Relaxed structures from a DFT study of the reaction O-Ta(NtBu)(NMe2)2* + H2O → O-Ta(NtBu)(NMe2)(OH)* + HNMe2 (co-reactant's ligand exchange; following O-H* + Ta(NtBu)(NMe2)3 → O-Ta(NtBu)(NMe2)2* + HNMe2; the grafted Ta is bonded to one O of the surface) on α-cristobalite SiO2(101) with 4.9 single silanols per nm²

They can include metastable forms, forms that only their symmetry keeps from distorting, and reference structures, such as a clean host or a free molecule. Many lattices were held, and may come from another functional. Learned potentials proposed many of the starting structures, and made any amorphous part.

A slab (8 C, 36 H, 3 N, 64 O, 32 Si and 1 Ta atoms), relaxed in r2SCAN+rVV10 with the first 40 atoms held:
144
Lattice="12.8567 0 0 -2.0524 12.6918 0 0 0 27.5" pbc="T T F"
H 7.08 2.814 6
H 3.353 5.987 6
H -0.375 9.16 6
H 8.755 12.333 6
H 1.73 0.184 6.474
H 10.859 3.357 6.474
H 7.132 6.53 6.474
H 3.405 9.703 6.474
O 5.86 1.102 7.332
O 2.133 4.275 7.332
O 11.262 7.448 7.332
O 7.535 10.621 7.332
Si 6.589 2.542 7.355
Si 2.862 5.715 7.355
Si -0.866 8.888 7.355
Si 8.264 12.061 7.355
Si 2.254 0.294 7.843
O 9.266 0.518 7.774
Si 11.383 3.467 7.843
O 5.539 3.691 7.774
Si 7.656 6.64 7.843
O 1.812 6.864 7.774
Si 3.929 9.813 7.843
O 10.942 10.037 7.774
O 0 2.816 7.898
O 9.129 5.989 7.898
O 5.402 9.162 7.898
O 1.675 12.335 7.898
Si 5.232 0.017 8.345
O 2.383 1.84 8.29
Si 1.505 3.19 8.345
O 11.512 5.013 8.29
Si 10.634 6.363 8.345
O 7.785 8.186 8.29
Si 6.907 9.536 8.345
O 4.058 11.358 8.29
O 7.806 2.577 8.414
O 4.078 5.75 8.414
O 0.351 8.923 8.414
O 9.48 12.096 8.414
Si 1.647 8.065 8.849
Si 10.776 11.239 8.843
Si 9.108 1.718 8.855
O 10.408 2.676 8.866
Si 5.378 4.894 8.856
O 6.683 5.847 8.867
O 2.955 9.016 8.869
O -0.773 12.189 8.869
O 5.269 0.672 9.822
O 1.544 3.82 9.829
O 10.651 6.99 9.833
O 6.941 10.155 9.835
O 1.415 7.482 10.337
O 10.531 10.653 10.325
O 8.946 1.128 10.353
O 5.184 4.342 10.363
O 0.122 2.11 11.23
O 1.849 11.612 11.167
Si 4.64 0.361 11.274
Si 0.896 3.532 11.273
O 9.264 5.298 11.284
Si 10.027 6.726 11.296
O 5.546 8.462 11.286
Si 6.333 9.879 11.301
O -0.129 4.723 11.636
O 3.593 1.525 11.676
O 9.005 7.915 11.674
O 5.299 11.062 11.674
Si -1.741 10.82 11.82
Si 9.444 1.317 11.885
Si 5.687 4.503 11.896
Si 1.959 7.645 11.851
O -0.271 10.161 11.899
O 3.432 7.007 11.98
O 10.92 0.703 12.127
O 7.161 3.876 12.082
O -1.591 12.376 12.232
O 9.547 2.878 12.278
O 2.097 9.202 12.275
Si 1.247 10.58 12.263
O 5.809 0.372 12.39
Si 12.474 1.057 12.362
O 2.055 3.53 12.401
Si 8.699 4.249 12.39
O 5.785 6.048 12.365
O 11.217 6.745 12.393
Si 4.942 7.425 12.38
O 7.508 9.902 12.408
O 8.404 0.522 12.835
Si 3.381 2.689 12.786
O 4.659 3.677 12.835
Si -0.337 5.868 12.764
O 0.947 6.854 12.838
Si 8.84 9.068 12.807
O 10.124 10.052 12.835
Si 5.079 12.214 12.786
O 1.333 11.296 13.694
O -0.135 1.708 13.84
O 8.817 4.887 13.879
O 5.068 8.06 13.873
H 4.883 9.001 13.996
H 0.782 1.673 14.154
O 3.035 2.07 14.249
H 9.705 5.08 14.205
O -0.655 5.179 14.205
O 4.848 11.471 14.215
H -0.347 4.273 14.329
O 8.731 8.459 14.301
H 8.003 7.853 14.474
H 3.68 1.502 14.713
H 5.714 2.467 14.826
H 4.227 11.905 14.832
H 7.089 1.359 14.985
H -0.956 10.355 15.176
H 0.64 8.881 15.339
H 10.764 11.684 15.348
H 2.129 7.943 15.403
C 6.392 1.991 15.538
Ta 1.557 11.55 15.588
C -1.308 11.123 15.874
N 4.777 0.173 16.009
H 6.98 2.782 16.012
C 1.508 8.651 15.967
N 2.27 9.853 16.293
N -0.229 12.018 16.283
H 4.1 8.835 16.508
H 0.537 0.953 16.628
C 5.633 1.191 16.604
H 11.094 10.611 16.733
H 4.024 2.644 16.795
H 1.141 8.147 16.872
H 5.231 12.511 16.961
C 1.345 0.401 17.129
C 3.461 9.539 17.059
H 4.032 10.444 17.262
H 2.152 1.095 17.355
C 4.763 2.146 17.429
C 6.645 0.503 17.527
H 5.384 2.915 17.897
H 7.289 1.248 18.005
H 3.198 9.068 18.017
H 0.94 0.011 18.074
H 4.239 1.597 18.216
H 4.076 12.63 18.307

A slab (6 C, 31 H, 2 N, 65 O, 32 Si and 1 Ta atoms), relaxed in r2SCAN+rVV10 with the first 40 atoms held:
137
Lattice="12.8567 0 0 -2.0524 12.6918 0 0 0 27.5" pbc="T T F"
H 7.08 2.814 6
H 3.353 5.987 6
H -0.375 9.16 6
H 8.755 12.333 6
H 1.73 0.184 6.474
H 10.859 3.357 6.474
H 7.132 6.53 6.474
H 3.405 9.703 6.474
O 5.86 1.102 7.332
O 2.133 4.275 7.332
O 11.262 7.448 7.332
O 7.535 10.621 7.332
Si 6.589 2.542 7.355
Si 2.862 5.715 7.355
Si -0.866 8.888 7.355
Si 8.264 12.061 7.355
Si 2.254 0.295 7.843
O 9.267 0.518 7.773
Si 11.383 3.467 7.843
O 5.539 3.691 7.773
Si 7.656 6.64 7.843
O 1.812 6.864 7.773
Si 3.929 9.813 7.843
O 10.941 10.037 7.773
O 0 2.816 7.898
O 9.129 5.989 7.898
O 5.402 9.162 7.898
O 1.675 12.335 7.898
Si 5.232 0.017 8.345
O 2.383 1.84 8.29
Si 1.505 3.19 8.345
O 11.512 5.013 8.29
Si 10.634 6.363 8.345
O 7.785 8.186 8.29
Si 6.907 9.536 8.345
O 4.058 11.358 8.29
O 7.806 2.577 8.414
O 4.078 5.75 8.414
O 0.351 8.923 8.414
O 9.481 12.096 8.414
Si 9.107 1.72 8.854
O 10.408 2.677 8.865
Si 5.379 4.892 8.853
O 6.68 5.85 8.865
Si 1.651 8.064 8.851
O 2.954 9.02 8.866
Si 10.779 11.237 8.852
O -0.775 12.193 8.866
O 5.237 0.699 9.805
O 1.526 3.826 9.828
O 10.655 7.005 9.824
O 6.915 10.163 9.833
O 1.462 7.469 10.342
O 10.569 10.654 10.344
O 8.938 1.148 10.359
O 5.192 4.319 10.352
Si 4.549 0.443 11.24
O 9.176 5.354 11.236
O 1.736 11.704 11.156
O 0.061 2.176 11.254
Si 0.858 3.588 11.274
Si 9.973 6.765 11.26
O 5.458 8.537 11.304
Si 6.257 9.945 11.285
O 3.534 1.637 11.616
O -0.155 4.809 11.595
O 8.959 7.979 11.589
O 5.25 11.166 11.61
Si 9.41 1.374 11.894
Si 5.653 4.531 11.891
Si 1.924 7.706 11.876
Si 11.073 10.862 11.871
O -0.309 10.247 12.075
O 10.873 0.764 12.181
O 7.126 3.924 12.151
O 3.389 7.087 12.158
O 2.06 9.276 12.21
O -1.668 12.427 12.242
O 5.737 0.476 12.34
O 9.512 2.942 12.264
O 5.773 6.1 12.265
Si 1.237 10.667 12.308
Si 12.432 1.123 12.395
O 2.002 3.604 12.414
Si 8.67 4.314 12.381
O 11.127 6.777 12.396
Si 4.931 7.468 12.41
O 7.429 9.976 12.403
Si -0.396 5.927 12.743
Si 8.746 9.096 12.745
Si 4.999 12.325 12.709
O 8.344 0.591 12.836
Si 3.327 2.744 12.794
O 4.6 3.751 12.834
O 0.86 6.945 12.833
O 10.03 10.077 12.837
O 1.547 11.367 13.709
O 8.904 5.006 13.842
O -0.155 1.775 13.864
O 5.137 8.107 13.904
H 0.765 1.741 14.173
O 2.994 2.073 14.219
H 9.811 4.955 14.179
O -0.74 5.21 14.165
H 6.055 8.105 14.215
O 8.395 8.366 14.161
O 4.6 11.649 14.152
H 8.749 7.479 14.3
H -0.31 4.368 14.357
H 5.198 11.023 14.576
H 3.637 1.501 14.734
H 5.907 2.714 14.722
H 7.183 1.544 15.103
Ta 2.397 11.514 15.446
C 6.479 2.26 15.534
H 3.943 9.367 15.609
N 4.756 0.564 15.848
H 0.907 9.178 15.819
H -0.73 9.853 15.909
H 7.056 3.049 16.027
O 3.544 10.096 16.097
H 4.012 3.102 16.419
C 0.25 9.829 16.407
C 5.551 1.567 16.538
N 0.808 11.168 16.528
H -1.035 12.138 16.845
H 7.056 0.144 17.187
C 4.622 2.605 17.178
C -0.038 12.05 17.302
H 2.462 0.35 17.351
H 0.125 9.362 17.394
C 6.387 0.889 17.629
H 5.207 3.365 17.704
H 3.955 2.128 17.901
H 6.997 1.62 18.17
H 5.737 0.382 18.347
H -0.177 11.668 18.323

A slab (6 C, 31 H, 2 N, 65 O, 32 Si and 1 Ta atoms), relaxed in r2SCAN+rVV10 with the first 40 atoms held:
137
Lattice="12.8567 0 0 -2.0524 12.6918 0 0 0 27.5" pbc="T T F"
H 7.08 2.814 6
H 3.353 5.987 6
H -0.375 9.16 6
H 8.755 12.333 6
H 1.73 0.184 6.474
H 10.859 3.357 6.474
H 7.132 6.53 6.474
H 3.405 9.703 6.474
O 5.86 1.102 7.332
O 2.133 4.275 7.332
O 11.262 7.448 7.332
O 7.535 10.621 7.332
Si 6.589 2.542 7.355
Si 2.862 5.715 7.355
Si -0.866 8.888 7.355
Si 8.264 12.061 7.355
Si 2.254 0.295 7.843
O 9.267 0.518 7.773
Si 11.383 3.467 7.843
O 5.539 3.691 7.773
Si 7.656 6.64 7.843
O 1.812 6.864 7.773
Si 3.929 9.813 7.843
O 10.941 10.037 7.773
O 0 2.816 7.898
O 9.129 5.989 7.898
O 5.402 9.162 7.898
O 1.675 12.335 7.898
Si 5.232 0.017 8.345
O 2.383 1.84 8.29
Si 1.505 3.19 8.345
O 11.512 5.013 8.29
Si 10.634 6.363 8.345
O 7.785 8.186 8.29
Si 6.907 9.536 8.345
O 4.058 11.358 8.29
O 7.806 2.577 8.414
O 4.078 5.75 8.414
O 0.351 8.923 8.414
O 9.481 12.096 8.414
Si 9.107 1.72 8.854
O 10.408 2.677 8.865
Si 5.378 4.892 8.854
O 6.68 5.85 8.865
Si 1.651 8.064 8.852
O 2.954 9.02 8.866
Si 10.779 11.237 8.852
O -0.775 12.192 8.866
O 5.237 0.697 9.805
O 1.527 3.824 9.828
O 10.656 7.006 9.823
O 6.914 10.163 9.833
O 1.463 7.467 10.342
O 10.566 10.654 10.344
O 8.937 1.149 10.359
O 5.193 4.32 10.353
Si 4.547 0.442 11.24
O 9.175 5.354 11.232
O 1.731 11.705 11.158
O 0.061 2.174 11.253
Si 0.859 3.586 11.274
Si 9.972 6.765 11.259
O 5.454 8.538 11.304
Si 6.254 9.946 11.284
O 3.533 1.638 11.611
O -0.154 4.807 11.594
O 8.958 7.979 11.586
O 5.248 11.168 11.608
Si 9.408 1.376 11.894
Si 5.652 4.531 11.893
Si 1.922 7.707 11.877
Si 11.068 10.86 11.871
O -0.315 10.243 12.073
O 10.871 0.765 12.181
O 7.126 3.927 12.156
O 3.386 7.089 12.162
O 2.056 9.278 12.208
O -1.671 12.426 12.243
O 5.734 0.475 12.341
O 9.511 2.944 12.264
O 5.769 6.1 12.268
Si 1.23 10.667 12.309
Si 12.43 1.122 12.395
O 2.001 3.601 12.416
Si 8.671 4.317 12.38
O 11.125 6.776 12.395
Si 4.929 7.47 12.412
O 7.425 9.975 12.403
Si -0.397 5.926 12.741
Si 8.742 9.094 12.743
Si 4.997 12.327 12.709
O 8.342 0.594 12.835
Si 3.327 2.741 12.793
O 4.6 3.749 12.835
O 0.858 6.945 12.832
O 10.025 10.076 12.837
O 1.53 11.365 13.713
O 8.909 5.012 13.838
O -0.157 1.777 13.862
O 5.138 8.111 13.905
H 0.76 1.736 14.177
O 2.996 2.063 14.215
H 9.817 4.964 14.172
O -0.74 5.207 14.163
H 6.058 8.114 14.212
O 8.389 8.359 14.156
O 4.602 11.65 14.151
H -0.317 4.36 14.348
H 8.736 7.468 14.288
H 5.214 11.05 14.589
H 3.631 1.481 14.724
H 5.899 2.69 14.749
H 7.173 1.523 15.151
Ta 2.392 11.48 15.447
H 3.972 9.353 15.531
C 6.461 2.238 15.57
H 0.905 9.13 15.804
N 4.747 0.527 15.868
H -0.73 9.798 15.973
O 3.541 10.043 16.05
H 7.027 3.03 16.071
H 3.967 3.064 16.4
C 0.27 9.767 16.43
C 5.519 1.544 16.562
N 0.827 11.106 16.555
H -1.002 12.058 16.995
C 4.569 2.582 17.173
H 7.028 0.146 17.255
H 0.186 9.281 17.412
C 0.018 11.962 17.397
H 2.518 0.262 17.452
C 6.339 0.886 17.676
H 5.141 3.353 17.698
H 3.895 2.108 17.892
H 6.925 1.629 18.226
H 5.678 0.375 18.383
H -0.065 11.548 18.412

A slab (6 C, 31 H, 2 N, 65 O, 32 Si and 1 Ta atoms), relaxed in r2SCAN+rVV10 with the first 40 atoms held:
137
Lattice="12.8567 0 0 -2.0524 12.6918 0 0 0 27.5" pbc="T T F"
H 7.08 2.814 6
H 3.353 5.987 6
H -0.375 9.16 6
H 8.755 12.333 6
H 1.73 0.184 6.474
H 10.859 3.357 6.474
H 7.132 6.53 6.474
H 3.405 9.703 6.474
O 5.86 1.102 7.332
O 2.133 4.275 7.332
O 11.262 7.448 7.332
O 7.535 10.621 7.332
Si 6.589 2.542 7.355
Si 2.862 5.715 7.355
Si -0.866 8.888 7.355
Si 8.264 12.061 7.355
Si 2.254 0.295 7.843
O 9.267 0.518 7.773
Si 11.383 3.467 7.843
O 5.539 3.691 7.773
Si 7.656 6.64 7.843
O 1.812 6.864 7.773
Si 3.929 9.813 7.843
O 10.941 10.037 7.773
O 0 2.816 7.898
O 9.129 5.989 7.898
O 5.402 9.162 7.898
O 1.675 12.335 7.898
Si 5.232 0.017 8.345
O 2.383 1.84 8.29
Si 1.505 3.19 8.345
O 11.512 5.013 8.29
Si 10.634 6.363 8.345
O 7.785 8.186 8.29
Si 6.907 9.536 8.345
O 4.058 11.358 8.29
O 7.806 2.577 8.414
O 4.078 5.75 8.414
O 0.351 8.923 8.414
O 9.481 12.096 8.414
Si 10.774 11.237 8.849
Si 9.109 1.721 8.85
O 10.409 2.679 8.864
Si 5.379 4.892 8.854
O 6.681 5.848 8.865
Si 1.65 8.064 8.853
O 2.954 9.019 8.867
O -0.774 12.187 8.869
O 5.259 0.669 9.821
O 1.538 3.818 9.832
O 10.675 7.009 9.821
O 6.91 10.156 9.836
O 1.453 7.48 10.348
O 10.511 10.659 10.333
O 8.944 1.15 10.352
O 5.192 4.321 10.355
O 0.114 2.124 11.247
O 9.204 5.332 11.202
O 1.779 11.66 11.184
Si 4.601 0.394 11.267
Si 0.886 3.549 11.279
Si 9.996 6.744 11.253
O 5.49 8.513 11.323
Si 6.281 9.928 11.303
O 3.571 1.582 11.634
O -0.14 4.751 11.621
O 8.974 7.943 11.593
O 5.282 11.143 11.654
Si 11.057 10.824 11.845
Si 9.43 1.374 11.882
Si 5.673 4.518 11.89
Si 1.927 7.685 11.884
O -0.325 10.181 11.938
O 10.892 0.748 12.148
O 7.152 3.914 12.127
O 3.396 7.065 12.125
O 9.552 2.941 12.256
O 5.775 6.08 12.291
O 2.045 9.25 12.264
Si 1.189 10.622 12.282
O -1.655 12.379 12.258
O 5.763 0.416 12.39
Si 12.45 1.082 12.384
O 2.037 3.563 12.416
Si 8.696 4.305 12.356
O 11.149 6.741 12.388
Si 4.931 7.452 12.419
O 7.47 9.948 12.399
Si -0.383 5.887 12.75
O 8.359 0.624 12.826
Si 3.365 2.71 12.784
O 4.638 3.71 12.836
O 0.877 6.899 12.836
Si 8.768 9.054 12.755
O 10.059 10.03 12.844
Si 5.057 12.289 12.773
O 1.298 11.333 13.719
O 8.916 5.016 13.812
O -0.154 1.745 13.853
O 5.068 8.082 13.918
H 0.76 1.704 14.173
O 3.035 2.044 14.227
H 9.824 4.978 14.15
O -0.733 5.184 14.179
H 8.671 7.379 14.233
H 5.97 8.269 14.216
O 8.442 8.315 14.169
O 4.861 11.566 14.211
H -0.339 4.321 14.352
H 3.636 1.394 14.64
H 5.63 2.506 14.928
H 4.392 12.089 14.89
H 7.07 1.477 15.036
H 3.835 9.317 15.226
Ta 2.01 11.211 15.506
C 6.33 2.032 15.619
H 0.294 9.132 15.676
O 3.048 9.635 15.692
N 4.832 0.098 15.959
H -1.251 9.93 16.022
H 6.867 2.827 16.146
C -0.242 9.744 16.414
C 5.607 1.131 16.629
N 0.462 10.998 16.671
H 3.88 2.437 16.842
H 5.286 12.546 16.967
H -0.321 9.144 17.33
H -1.228 12.066 17.324
C 6.639 0.464 17.547
C 4.654 1.989 17.471
C -0.203 11.834 17.647
H 2.395 0.077 17.77
H 5.205 2.793 17.967
H 7.215 1.217 18.092
H 4.173 1.379 18.239
H 4.086 12.507 18.271
H -0.266 11.328 18.62

A slab (6 C, 31 H, 2 N, 65 O, 32 Si and 1 Ta atoms), relaxed in r2SCAN+rVV10 with the first 40 atoms held:
137
Lattice="12.8567 0 0 -2.0524 12.6918 0 0 0 27.5" pbc="T T F"
H 7.08 2.814 6
H 3.353 5.987 6
H -0.375 9.16 6
H 8.755 12.333 6
H 1.73 0.184 6.474
H 10.859 3.357 6.474
H 7.132 6.53 6.474
H 3.405 9.703 6.474
O 5.86 1.102 7.332
O 2.133 4.275 7.332
O 11.262 7.448 7.332
O 7.535 10.621 7.332
Si 6.589 2.542 7.355
Si 2.862 5.715 7.355
Si -0.866 8.888 7.355
Si 8.264 12.061 7.355
Si 2.254 0.294 7.843
O 9.266 0.518 7.774
Si 11.383 3.467 7.843
O 5.539 3.691 7.774
Si 7.656 6.64 7.843
O 1.812 6.864 7.774
Si 3.929 9.813 7.843
O 10.942 10.037 7.774
O 0 2.816 7.898
O 9.129 5.989 7.898
O 5.402 9.162 7.898
O 1.675 12.335 7.898
Si 5.232 0.017 8.345
O 2.383 1.84 8.29
Si 1.505 3.19 8.345
O 11.512 5.013 8.29
Si 10.634 6.363 8.345
O 7.785 8.186 8.29
Si 6.907 9.536 8.345
O 4.058 11.358 8.29
O 7.806 2.577 8.414
O 4.078 5.75 8.414
O 0.351 8.923 8.414
O 9.48 12.096 8.414
Si 10.776 11.242 8.846
Si 9.104 1.716 8.855
O 10.409 2.672 8.866
Si 5.379 4.894 8.853
O 6.683 5.847 8.869
Si 1.649 8.067 8.855
O 2.959 9.014 8.868
O -0.771 12.19 8.87
O 5.304 0.684 9.809
O 1.544 3.797 9.84
O 10.653 6.982 9.838
O 6.934 10.157 9.835
O 8.908 1.125 10.346
O 10.528 10.688 10.341
O 5.174 4.333 10.356
O 1.429 7.52 10.361
O 1.894 11.567 11.089
Si 4.662 0.323 11.237
O 0.102 2.104 11.264
Si 0.895 3.514 11.284
O 9.285 5.274 11.292
Si 10.037 6.709 11.305
O 5.571 8.436 11.284
Si 6.335 9.868 11.302
O 3.579 1.472 11.604
O -0.105 4.722 11.644
O 9.01 7.893 11.688
O 5.289 11.034 11.692
Si -1.749 10.832 11.841
Si 9.418 1.288 11.876
Si 5.691 4.476 11.885
Si 1.954 7.682 11.886
O -0.266 10.204 11.893
O 3.431 7.053 12.021
O 10.895 0.656 12.059
O 7.167 3.86 12.056
O 9.543 2.846 12.285
Si 1.252 10.626 12.252
O -1.622 12.377 12.324
O 5.805 0.364 12.372
Si 12.424 1.055 12.386
O 2.076 3.497 12.399
Si 8.703 4.224 12.389
O 5.76 6.014 12.372
O 11.225 6.725 12.404
Si 4.961 7.417 12.393
O 2.067 9.231 12.35
O 7.521 9.9 12.397
Si 3.403 2.631 12.703
O 8.392 0.493 12.839
O 4.674 3.61 12.81
Si -0.321 5.859 12.78
Si 8.84 9.055 12.812
O 10.137 10.022 12.843
Si 5.057 12.192 12.802
O 0.946 6.862 12.855
O 1.343 11.497 13.594
O -0.248 1.771 13.837
O 8.79 4.854 13.881
O 5.155 8.044 13.88
H 4.915 8.967 14.035
O 3.159 1.856 14.144
H -0.451 4.185 14.248
O -0.605 5.138 14.212
H 9.659 5.104 14.215
O 4.787 11.476 14.229
O 8.7 8.458 14.309
H 0.304 1.331 14.516
H 7.889 7.977 14.505
H 2.474 2.235 14.715
H 4.074 11.858 14.79
H 7.046 1.405 15.061
H -1.076 10.735 15.149
H 5.695 2.542 15.222
Ta 1.143 12.393 15.293
H -0.328 9.171 15.497
O 1.566 0.787 15.758
C 6.421 1.944 15.777
C -0.554 10.159 15.923
N 4.796 0.142 15.976
H 7.071 2.622 16.34
N 0.665 10.833 16.36
H 1.082 0.547 16.553
C 5.711 0.977 16.733
H 5.269 12.205 16.726
H -1.254 10.018 16.757
H 1.658 9.093 17
H 4.179 2.419 17.266
C 6.743 0.098 17.446
C 1.376 10.087 17.377
H 2.28 10.623 17.664
C 4.911 1.778 17.768
H 7.435 0.721 18.019
H 4.197 12.101 18.137
H 0.747 9.938 18.265
H 4.377 1.1 18.44
H 5.57 2.413 18.367

A slab (6 C, 31 H, 2 N, 65 O, 32 Si and 1 Ta atoms), relaxed in r2SCAN+rVV10 with the first 40 atoms held:
137
Lattice="12.8567 0 0 -2.0524 12.6918 0 0 0 27.5" pbc="T T F"
H 7.08 2.814 6
H 3.353 5.987 6
H -0.375 9.16 6
H 8.755 12.333 6
H 1.73 0.184 6.474
H 10.859 3.357 6.474
H 7.132 6.53 6.474
H 3.405 9.703 6.474
O 5.86 1.102 7.332
O 2.133 4.275 7.332
O 11.262 7.448 7.332
O 7.535 10.621 7.332
Si 6.589 2.542 7.355
Si 2.862 5.715 7.355
Si -0.866 8.888 7.355
Si 8.264 12.061 7.355
Si 2.254 0.295 7.843
O 9.267 0.518 7.773
Si 11.383 3.467 7.843
O 5.539 3.691 7.773
Si 7.656 6.64 7.843
O 1.812 6.864 7.773
Si 3.929 9.813 7.843
O 10.941 10.037 7.773
O 0 2.816 7.898
O 9.129 5.989 7.898
O 5.402 9.162 7.898
O 1.675 12.335 7.898
Si 5.232 0.017 8.345
O 2.383 1.84 8.29
Si 1.505 3.19 8.345
O 11.512 5.013 8.29
Si 10.634 6.363 8.345
O 7.785 8.186 8.29
Si 6.907 9.536 8.345
O 4.058 11.358 8.29
O 7.806 2.577 8.414
O 4.078 5.75 8.414
O 0.351 8.923 8.414
O 9.481 12.096 8.414
Si 9.103 1.721 8.843
Si 5.38 4.891 8.85
O 10.411 2.671 8.867
O 6.681 5.849 8.866
Si 1.651 8.064 8.856
O 2.953 9.02 8.867
Si 10.775 11.238 8.85
O -0.773 12.189 8.87
O 5.248 0.643 9.834
O 1.559 3.809 9.836
O 10.688 7.013 9.819
O 6.917 10.169 9.832
O 8.878 1.145 10.332
O 5.208 4.288 10.339
O 10.521 10.677 10.344
O 1.463 7.482 10.354
O 9.285 5.287 11.193
Si 4.64 0.378 11.306
O 0.177 2.098 11.26
Si 0.938 3.529 11.293
Si 10.04 6.718 11.26
O 5.52 8.502 11.292
Si 6.303 9.919 11.304
O 1.823 11.641 11.284
O -0.108 4.709 11.644
O 8.998 7.89 11.626
O 3.604 1.564 11.681
O 5.307 11.12 11.699
Si 9.432 1.328 11.837
Si 5.735 4.499 11.856
Si 1.969 7.658 11.885
O -0.305 10.171 11.926
Si 11.075 10.808 11.857
O 10.896 0.653 11.96
O 7.213 3.881 12.073
O 3.444 7.038 12.088
O 9.611 2.886 12.236
O 5.847 6.064 12.216
Si 12.415 1.05 12.32
Si 8.757 4.255 12.332
O 2.06 9.213 12.308
Si 1.202 10.583 12.344
O -1.66 12.358 12.327
O 5.825 0.425 12.401
O 2.092 3.545 12.427
O 11.205 6.724 12.384
Si 4.985 7.422 12.38
O 7.502 9.918 12.39
O 8.418 0.59 12.842
Si 3.443 2.725 12.803
O 4.712 3.718 12.832
Si -0.338 5.861 12.759
O 0.939 6.847 12.842
Si 8.791 9.024 12.766
O 10.084 9.997 12.847
Si 5.095 12.272 12.819
O 12.546 1.814 13.765
O 8.961 4.953 13.796
O 1.245 11.24 13.806
O 5.125 8.004 13.886
H 9.869 4.943 14.132
O -0.694 5.162 14.192
H 6.007 8.259 14.187
O 8.463 8.314 14.193
O 3.328 2.107 14.305
H -0.305 4.291 14.339
H 8.685 7.377 14.271
O 4.904 11.594 14.265
H 12.22 1.334 14.534
H 2.507 1.65 14.521
H 4.403 12.106 14.937
H 3.475 9.73 15.083
H 10.796 12.225 15.052
H 2.697 8.179 15.401
Ta 1.566 11.518 15.684
O 5.156 0.003 15.944
C 3.025 9.114 15.873
H 5.035 0.956 16.01
H 0.979 1.843 15.958
C 10.59 12.024 16.108
H 10.554 10.937 16.211
H 9.606 12.423 16.381
N 1.909 9.797 16.525
N 0.114 12.161 16.482
H 3.824 8.884 16.589
C 0.854 1.452 16.971
C -1.153 12.611 16.986
H 0.873 8.072 17.135
H -0.1 1.818 17.364
H 1.659 1.86 17.587
C 1.273 9.006 17.554
H 0.456 9.568 18.005
H 1.993 8.737 18.339
C -1.328 12.121 18.429
H -1.311 11.029 18.462
H 10.572 12.46 18.839
H -0.521 12.501 19.059

A slab (8 C, 38 H, 3 N, 65 O, 32 Si and 1 Ta atoms), relaxed in r2SCAN+rVV10 with the first 40 atoms held:
147
Lattice="12.8567 0 0 -2.0524 12.6918 0 0 0 27.5" pbc="T T F"
H 7.08 2.814 6
H 3.353 5.987 6
H -0.375 9.16 6
H 8.755 12.333 6
H 1.73 0.184 6.474
H 10.859 3.357 6.474
H 7.132 6.53 6.474
H 3.405 9.703 6.474
O 5.86 1.102 7.332
O 2.133 4.275 7.332
O 11.262 7.448 7.332
O 7.535 10.621 7.332
Si 6.589 2.542 7.355
Si 2.862 5.715 7.355
Si -0.866 8.888 7.355
Si 8.264 12.061 7.355
Si 2.254 0.295 7.843
O 9.267 0.518 7.773
Si 11.383 3.467 7.843
O 5.539 3.691 7.773
Si 7.656 6.64 7.843
O 1.812 6.864 7.773
Si 3.929 9.813 7.843
O 10.941 10.037 7.773
O 0 2.816 7.898
O 9.129 5.989 7.898
O 5.402 9.162 7.898
O 1.675 12.335 7.898
Si 5.232 0.017 8.345
O 2.383 1.84 8.29
Si 1.505 3.19 8.345
O 11.512 5.013 8.29
Si 10.634 6.363 8.345
O 7.785 8.186 8.29
Si 6.907 9.536 8.345
O 4.058 11.358 8.29
O 7.806 2.577 8.414
O 4.078 5.75 8.414
O 0.351 8.923 8.414
O 9.481 12.096 8.414
Si 9.1 1.717 8.848
Si 5.38 4.894 8.848
Si 10.779 11.242 8.849
O 10.409 2.668 8.869
O 6.682 5.849 8.866
Si 1.65 8.064 8.854
O 2.954 9.019 8.867
O -0.771 12.193 8.868
O 5.252 0.637 9.843
O 1.546 3.806 9.834
O 10.651 6.995 9.832
O 6.972 10.181 9.817
O 8.856 1.123 10.328
O 5.197 4.314 10.344
O 1.448 7.481 10.348
O 10.565 10.703 10.358
O 5.53 8.478 11.194
Si 4.644 0.351 11.311
O 0.155 2.092 11.256
Si 0.926 3.521 11.291
O 9.336 5.266 11.296
Si 10.056 6.717 11.307
Si 6.322 9.891 11.257
O 1.821 11.619 11.263
O 5.285 11.078 11.598
O 3.63 1.542 11.723
O -0.114 4.699 11.655
O 9.01 7.884 11.693
Si 9.416 1.269 11.837
O 10.895 0.616 11.918
Si 5.747 4.506 11.855
Si 1.986 7.639 11.87
Si 11.098 10.822 11.877
O 7.212 3.861 12.032
O 3.471 7.024 12.017
O -0.283 10.197 12.013
Si 12.385 1.061 12.333
O 9.575 2.819 12.258
O 5.861 6.064 12.261
Si 5.006 7.429 12.318
O 2.092 9.193 12.301
O 5.816 0.347 12.43
O 2.102 3.543 12.397
Si 8.749 4.207 12.379
O 11.261 6.756 12.386
O 7.478 9.885 12.382
Si 1.254 10.575 12.372
O -1.646 12.376 12.389
O 8.424 0.472 12.834
Si 3.448 2.741 12.8
O 4.724 3.724 12.83
Si -0.311 5.856 12.775
O 0.987 6.82 12.844
Si 8.8 9.048 12.81
O 10.084 10.033 12.849
Si 5.089 12.176 12.774
O 12.439 1.817 13.778
O 5.268 8.063 13.795
O 1.388 11.257 13.812
O 8.847 4.813 13.878
H 5.084 9.002 13.937
H 9.723 5.045 14.211
O -0.645 5.162 14.21
O 4.95 11.398 14.189
H -0.709 12.429 14.151
O 3.166 2.182 14.294
H -0.397 4.233 14.295
O 8.63 8.454 14.304
H -0.08 1.307 14.527
H 7.807 7.984 14.479
H 2.069 1.022 14.62
H 4.108 11.241 14.65
H 3.782 1.659 14.891
O 1.603 0.209 14.962
H 3.721 8.076 15.705
Ta 1.391 11.516 15.76
H 6.151 0.396 15.999
H 5.502 9.924 16.026
N 4.083 0.688 16.341
N 2.768 10.512 16.324
H 5.707 2.027 16.53
H 10.644 10.851 16.593
C 5.488 0.957 16.657
H -1.016 8.75 16.669
H 0.754 8.724 16.733
N -0.106 10.646 16.736
C 3.515 8.221 16.766
H 2.169 1.328 17.005
H 3.414 2.581 17.03
H 2.516 7.836 16.981
C 5.106 10.127 17.022
H -1.351 12.344 17.011
C -0.131 9.236 17.102
C 3.226 1.512 17.201
C 3.638 9.701 17.152
H 5.22 11.197 17.217
C -1.36 11.266 17.152
H 4.235 7.625 17.335
H 5.723 0.685 17.696
H 5.714 9.576 17.744
H -0.188 9.111 18.194
H -1.533 11.062 18.217
H 3.419 1.301 18.262
C 3.202 9.894 18.612
H 2.152 9.621 18.738
H 3.324 10.94 18.907
H 3.809 9.273 19.279
